Computed values

According to transition-state theory on ωB97M-V//r2SCAN+rVV10, the ligand transfer F* + SiCl4 → Cl* + SiFCl3, which hands Cl to the added Zr atom (originally bonded to 6 F) on β-ZrF4(100) with one added ZrF4 unit (1.54 nm² cell) (remark: r2SCAN+rVV10 missed its lab check on barriers) has a log10 of the rate of crossing the barrier in s⁻¹ (from the gas at 1 Torr, per free site, 150 °C) of -3.4, a log10 of the rate of crossing the barrier in s⁻¹ (from the gas at 1 Torr, per free site, 250 °C) of -2.7, a log10 of the rate of crossing the barrier in s⁻¹ (from the gas at 1 Torr, per free site, 350 °C) of -2.2, a log10 of the rate constant of crossing the barrier in s⁻¹ (from the adsorbed state, 150 °C) of 3.1, a log10 of the rate constant of crossing the barrier in s⁻¹ (from the adsorbed state, 250 °C) of 4.6 and a log10 of the rate constant of crossing the barrier in s⁻¹ (from the adsorbed state, 350 °C) of 5.6.
According to transition-state theory on HSE06-D3(BJ)//r2SCAN+rVV10 with a ωB97M-V cluster correction, the reaction SiCl4(g) → SiCl3* + Cl* (dissociative adsorption) at the two atoms of one dimer (bare Si and bare Si) on 2×1-reconstructed Si(001), otherwise H-terminated (2.36 nm² cell) (remark: r2SCAN+rVV10 missed its lab check on barriers) has a log10 of the rate of crossing the barrier in s⁻¹ (from the gas at 1 Torr, per free site, 400 °C) of 2.0, a log10 of the rate of crossing the barrier in s⁻¹ (from the gas at 1 Torr, per free site, 600 °C) of 2.0, a log10 of the rate of crossing the barrier in s⁻¹ (from the gas at 1 Torr, per free site, 800 °C) of 2.0, a log10 of the rate of crossing the barrier in s⁻¹ (from the gas at 1 Torr, per free site, 1000 °C) of 2.1, a log10 of the rate constant of crossing the barrier in s⁻¹ (from the adsorbed state, 400 °C) of 9.3 and a log10 of the rate constant of crossing the barrier in s⁻¹ (from the adsorbed state, 600 °C) of 9.9.
According to transition-state theory on RPBE//r2SCAN+rVV10, the reaction PH3(g) → PH2* + H* (dissociative adsorption) at the two atoms of one dimer (bare Ge and bare Ge) on clean Si(001)-2×1 (2.36 nm² cell) (remark: r2SCAN+rVV10 missed its lab check on barriers) has a log10 of the rate of crossing the barrier in s⁻¹ (from the gas at 1 Torr, per free site, 400 °C) of -1.0, a log10 of the rate of crossing the barrier in s⁻¹ (from the gas at 1 Torr, per free site, 600 °C) of -0.2, a log10 of the rate of crossing the barrier in s⁻¹ (from the gas at 1 Torr, per free site, 800 °C) of 0.4 and a log10 of the rate of crossing the barrier in s⁻¹ (from the gas at 1 Torr, per free site, 1000 °C) of 0.8.
According to transition-state theory on HSE06-D3(BJ)//r2SCAN+rVV10 with a CCSD(T) cluster correction, the reaction O-H* + SiH3(NSi2H6) → O-SiH2(NSi2H6)* + H2 (first ligand exchange) on (101)-oriented alpha-cristobalite SiO2 with a silanol number of 4.9 OH/nm2 (all single silanols) (1.63 nm² cell) (remark: r2SCAN+rVV10 missed its lab check on barriers) has a log10 of the rate of crossing the barrier in s⁻¹ (from the gas at 1 Torr, per free site, 100 °C) of -13.5, a log10 of the rate of crossing the barrier in s⁻¹ (from the gas at 1 Torr, per free site, 200 °C) of -10.7, a log10 of the rate of crossing the barrier in s⁻¹ (from the gas at 1 Torr, per free site, 300 °C) of -8.9, a log10 of the rate of crossing the barrier in s⁻¹ (from the gas at 1 Torr, per free site, 400 °C) of -7.6, a log10 of the rate constant of crossing the barrier in s⁻¹ (from the adsorbed state, 100 °C) of -9.6 and a log10 of the rate constant of crossing the barrier in s⁻¹ (from the adsorbed state, 200 °C) of -5.2.
According to transition-state theory on r2SCAN+rVV10, the reaction SiH3CH3(g) → SiH2CH3* + H* (dissociative adsorption) at two neighbouring atoms of a step's edge (bare Si and bare Si) on 4H-SiC(000-1) with bilayer-height steps and H termination away from the reaction site (2.62 nm² cell) (remark: this method missed its lab check on barriers; a barrierless path may exist; a spin crossing wasn't calculated; a structure isn't fully relaxed; its electronic state is in doubt) has a log10 of the rate of crossing the barrier in s⁻¹ (from the gas at 1 Torr, per free site, 1100 °C) of 3.0, a log10 of the rate of crossing the barrier in s⁻¹ (from the gas at 1 Torr, per free site, 1350 °C) of 3.0 and a log10 of the rate of crossing the barrier in s⁻¹ (from the gas at 1 Torr, per free site, 1600 °C) of 3.1.
At the transition-state theory on RPBE//r2SCAN+rVV10 level, the etch step (*Ge)(*GeH)2GeF + HCl(g) → (*Ge)(*GeH)GeClF + *GeH2 (HCl breaking the Ge-Ge chain bond) on Ge(110), with one H on each top Ge atom (1.36 nm² cell) (remark: r2SCAN+rVV10 missed its lab check on barriers) shows a log10 of the rate of crossing the barrier in s⁻¹ (from the gas at 1 Torr, per free site, 25 °C) of -30.0, a log10 of the rate of crossing the barrier in s⁻¹ (from the gas at 1 Torr, per free site, 250 °C) of -15.7 and a log10 of the rate of crossing the barrier in s⁻¹ (from the gas at 1 Torr, per free site, 600 °C) of -8.0.
At the transition-state theory on HSE06-D3(BJ)//r2SCAN+rVV10 level, the reaction SiH4(g) → SiH3* + H* (dissociative adsorption) at the two atoms of one dimer (bare Si and bare Si) on clean Si(001)-2x1, one Sb in the nearest non-bonded like site of the top layer (2.36 nm² cell) (remark: r2SCAN+rVV10 missed its lab check on barriers) shows a log10 of the rate of crossing the barrier in s⁻¹ (from the gas at 1 Torr, per free site, 400 °C) of 4.1, a log10 of the rate of crossing the barrier in s⁻¹ (from the gas at 1 Torr, per free site, 600 °C) of 3.9, a log10 of the rate of crossing the barrier in s⁻¹ (from the gas at 1 Torr, per free site, 800 °C) of 3.7, a log10 of the rate of crossing the barrier in s⁻¹ (from the gas at 1 Torr, per free site, 1000 °C) of 3.7, a log10 of the rate constant of crossing the barrier in s⁻¹ (from the adsorbed state, 400 °C) of 10.2 and a log10 of the rate constant of crossing the barrier in s⁻¹ (from the adsorbed state, 600 °C) of 10.6.
According to transition-state theory on ωB97M-V//r2SCAN+rVV10, the reaction GeH4(g) + H* → GeH3* + H2(g) (exchange with a surface group; the molecule's H atom bonds to the surface group's H atom, and the rest of the molecule stays on the surface) at a surface Al atom on hydrogen-terminated AlN(0001) surface (H on three top atoms in four, 1.00 nm² cell) (remark: not checked against measurements) has a log10 of the rate of crossing the barrier in s⁻¹ (from the gas at 1 Torr, per free site, 1100 °C) of 2.0, a log10 of the rate of crossing the barrier in s⁻¹ (from the gas at 1 Torr, per free site, 1350 °C) of 2.3, a log10 of the rate of crossing the barrier in s⁻¹ (from the gas at 1 Torr, per free site, 1600 °C) of 2.5, a log10 of the rate constant of crossing the barrier in s⁻¹ (from the adsorbed state, 1100 °C) of 7.4, a log10 of the rate constant of crossing the barrier in s⁻¹ (from the adsorbed state, 1350 °C) of 8.1 and a log10 of the rate constant of crossing the barrier in s⁻¹ (from the adsorbed state, 1600 °C) of 8.7.
At the transition-state theory on ωB97M-V//r2SCAN+rVV10 level, the ligand transfer O* + SOCl2 → O-SOCl* + Cl*, which hands Cl to a top Ti atom (originally bonded to 5 O) on bare rutile-phase TiO2(110) slab (1.15 nm² cell) (remark: not checked against measurements; sensitive to the slab's thickness) shows a log10 of the rate of crossing the barrier in s⁻¹ (from the gas at 1 Torr, per free site, 350 °C) of 4.3, a log10 of the rate constant of crossing the barrier in s⁻¹ (from the adsorbed state, 150 °C) of 6.4, a log10 of the rate constant of crossing the barrier in s⁻¹ (from the adsorbed state, 250 °C) of 7.5 and a log10 of the rate constant of crossing the barrier in s⁻¹ (from the adsorbed state, 350 °C) of 8.2.
According to transition-state theory on ωB97M-V//r2SCAN+rVV10, the etch step (*N)2(*NH)SiF + H2O(g) → (*N)(*NH)SiF(OH) + *NH (H2O breaking the Si-N back bond (to *N)) on β-Si3N4(0001) surface with 6.0 NH2 and 6.0 NH groups per nm² (1.50 nm² cell) (remark: r2SCAN+rVV10 missed its lab check on barriers; a lower path may exist) has a log10 of the rate of crossing the barrier in s⁻¹ (from the gas at 1 Torr, per free site, 25 °C) of -36.2, a log10 of the rate of crossing the barrier in s⁻¹ (from the gas at 1 Torr, per free site, 250 °C) of -20.0, a log10 of the rate of crossing the barrier in s⁻¹ (from the gas at 1 Torr, per free site, 600 °C) of -11.2, a log10 of the rate constant of crossing the barrier in s⁻¹ (from the adsorbed state, 25 °C) of -32.8, a log10 of the rate constant of crossing the barrier in s⁻¹ (from the adsorbed state, 250 °C) of -14.0 and a log10 of the rate constant of crossing the barrier in s⁻¹ (from the adsorbed state, 600 °C) of -4.0.
At the transition-state theory on RPBE//r2SCAN+rVV10 level, the reaction H2 → H* + H* (dissociative adsorption) on clean amorphous InGaZnO4 surface (1.16 nm² cell) (remark: r2SCAN+rVV10 missed its lab check on barriers; one patch of a glass that a learned potential made) shows a log10 of the rate of crossing the barrier in s⁻¹ (from the gas at 1 Torr, per free site, 100 °C) of -0.2, a log10 of the rate of crossing the barrier in s⁻¹ (from the gas at 1 Torr, per free site, 200 °C) of 0.6, a log10 of the rate of crossing the barrier in s⁻¹ (from the gas at 1 Torr, per free site, 300 °C) of 1.1 and a log10 of the rate of crossing the barrier in s⁻¹ (from the gas at 1 Torr, per free site, 400 °C) of 1.5.
According to transition-state theory on r2SCAN+rVV10, the reaction H2(g) + CH3* → H* + CH4(g) (exchange with a surface group; the molecule's H atom bonds to the surface group's C atom, and the rest of the molecule stays on the surface) at a surface Ga atom on otherwise clean GaAs(001)-c(4×4)α (a neighbouring As bears H, the dimer is the middle one of its block, 1.28 nm² cell) (remark: not checked against measurements) has a log10 of the rate of crossing the barrier in s⁻¹ (from the gas at 1 Torr, per free site, 400 °C) of -9.0, a log10 of the rate of crossing the barrier in s⁻¹ (from the gas at 1 Torr, per free site, 550 °C) of -6.5 and a log10 of the rate of crossing the barrier in s⁻¹ (from the gas at 1 Torr, per free site, 700 °C) of -4.8.
According to transition-state theory on RPBE//r2SCAN+rVV10, the reaction SiHCl3(g) → SiHCl2* + Cl* (dissociative adsorption) at the two atoms of one dimer (bare Ge and bare Ge) on otherwise H-covered Si0.75Ge0.25(001)-2×1, strained to the lattice of Si (−1.0%) (2.36 nm² cell) (remark: r2SCAN+rVV10 missed its lab check on barriers; one random arrangement of the alloy) has a log10 of the rate of crossing the barrier in s⁻¹ (from the gas at 1 Torr, per free site, 400 °C) of -4.9, a log10 of the rate of crossing the barrier in s⁻¹ (from the gas at 1 Torr, per free site, 600 °C) of -3.5, a log10 of the rate of crossing the barrier in s⁻¹ (from the gas at 1 Torr, per free site, 800 °C) of -2.5 and a log10 of the rate of crossing the barrier in s⁻¹ (from the gas at 1 Torr, per free site, 1000 °C) of -1.9.
At the transition-state theory on r2SCAN+rVV10 level, the reaction N2H4(g) → NH2* + NH2* (dissociative adsorption; NH2 goes to the Ga atom and NH2 to the N atom) at two top atoms that surface each other across a trough (bare Ga and bare N) on GaN(10-10) clean surface (1.32 nm² cell) (remark: this method missed its lab check on barriers) shows a log10 of the rate of crossing the barrier in s⁻¹ (from the gas at 1 Torr, per free site, 700 °C) of 0.7, a log10 of the rate of crossing the barrier in s⁻¹ (from the gas at 1 Torr, per free site, 900 °C) of 1.0, a log10 of the rate of crossing the barrier in s⁻¹ (from the gas at 1 Torr, per free site, 1100 °C) of 1.3, a log10 of the rate constant of crossing the barrier in s⁻¹ (from the adsorbed state, 700 °C) of 2.1, a log10 of the rate constant of crossing the barrier in s⁻¹ (from the adsorbed state, 900 °C) of 4.3 and a log10 of the rate constant of crossing the barrier in s⁻¹ (from the adsorbed state, 1100 °C) of 5.8.
At the transition-state theory on RPBE//r2SCAN+rVV10 level, the reaction AsH3(g) → AsH2* + H* (dissociative adsorption) at the two atoms of one dimer (bare Si and bare Si) on clean Si0.25Ge0.75(001) 2x1 (2.51 nm² cell) (remark: r2SCAN+rVV10 missed its lab check on barriers; one random arrangement of the alloy) shows a log10 of the rate of crossing the barrier in s⁻¹ (from the gas at 1 Torr, per free site, 300 °C) of 0.4, a log10 of the rate of crossing the barrier in s⁻¹ (from the gas at 1 Torr, per free site, 400 °C) of 0.7, a log10 of the rate of crossing the barrier in s⁻¹ (from the gas at 1 Torr, per free site, 500 °C) of 0.9, a log10 of the rate constant of crossing the barrier in s⁻¹ (from the adsorbed state, 300 °C) of 8.1, a log10 of the rate constant of crossing the barrier in s⁻¹ (from the adsorbed state, 400 °C) of 8.8 and a log10 of the rate constant of crossing the barrier in s⁻¹ (from the adsorbed state, 500 °C) of 9.2.